| Crystal | Space group | System | Theory | A_iso(¹³C) [MHz] | b(¹³C) (where A∥ = a + 2b) [MHz] | Local spin population from Voronoi analysis [electrons] | l = 0 projected spin population in the atom's PAW sphere [electrons] | p-orbital spin population in the atom's PAW sphere [electrons] |
|---|---|---|---|---|---|---|---|---|
| 4H-carborundum | P6₃mc | Au on the Si site, 4H polytype, charge 0, spin 3/2, on the hexagonal site of Si, about C3v symmetry, nucleus: C with 4 Si at 1.87 to 1.89 Å, 4.8 Å from the atom with the most spin, mean of 3 alike | hybrid DFT (HSE06) | 4.00 | 1.00 | 0.026 | 0.002 | 0.014 |